crystal; symmetry; system; theory; remark; result; experiment
Mo1 S3 Se1 Ta1; P-3m1; neutral Se_S center (site 3 of 3), 36-atom cell, from the pure elements; rVV10; -; defect formation enthalpy ΔH_f 0.72 eV; -
Ag1 Cu1 W1; I4mm; (100) surface, 10.9 Å film; HSE06; doubtful: it includes the strain energy of another functional's geometry; γ_surf 1.82 J m⁻²; -
At7 Cd4 Cl1; P1; -; optPBE-vdW; -; m_h* (harmonic average over directions) 0.448 m_0; -
Ga4 La2 Sc1 Zn3; C222; Sn_Zn center (4-fold site), 1 in 9; HSE06; -; ΔE_sub -0.51 eV; -
Al2 As2 In1 N1; -; (11-20) thin film, about 8 Å thick (on the ordered crystal's own axes); TASK; -; calculated E_gap 1.82 eV; -
F1 H3 Zr4; I-42m; -; LDA; -; calculated E_gap 0.00 eV; -
Br1 I1; Cmcm; -; r²SCAN+D3(BJ); -; "lattice parameter a 7.015 Å; cell length b 4.983 Å; unit-cell edge length c 8.524 Å; ρ_calc 4.610 g/cc; mean distance to the closest neighbouring atom 2.745 Å; average distance from I to its 2 nearest neighbors 2.745 Å"; Br1 I1 (Cmc21): density = 4.42 g/cm³ (298 K)
MnNiSe2O8; P-3m1; neutral Se vacancy, 36-atom cell, from the pure elements; SCAN+rVV10; "not the ground state; doubtful: it includes the strain energy of another functional's geometry"; defect formation enthalpy ΔH_f 7.57 eV; -
G-phase MnAl12; -; Zn_Mn center, 1 in 4; mBEEF; doubtful: it includes the strain energy of another functional's geometry; ΔE_sub 2.13 eV; -
ordered Sn0.5Si1.5GeC; P3m1; neutral V_Sn center (site 2 of 2), 48-atom cell; GFN1-xTB (tight binding); -; density of states N(E) averaged over approximately E_F ± 0.4 eV 0.161 states/eV per atom; -
Tl3InTe2; Cm; -; PBEsol; -; "average distance from In to its 6 nearest neighbors 3.184 Å; average distance from Tl to its 6 nearest neighbors 3.274 Å"; -
Co1 Fe1 Si1; Pnma; (010) surface, 7.4 Å film; r2SCAN; -; WF 4.69 eV; -
Ag2 Sr2 Zn1; C2/m; -; HSE06; -; calculated E_gap 0.00 eV; -
iron indium selenide (FeIn2Se4); I-42m; (101) surface, 5.1 Å film; r²SCAN+rVV10; -; total magnetic moment per atom 0.57 μ_B/atom; -
Ni2PtF8; C2/m; (001) surface, 8.3 Å film; r²SCAN+rVV10; not the ground state; largest local spin magnetic moment μ_spin 1.735 Bohr magnetons; -
Al1 Y2; Pnma; -; r2SCAN; -; density of states N(E) averaged over approximately E_F ± 0.4 eV 0.834 states/eV per atom; -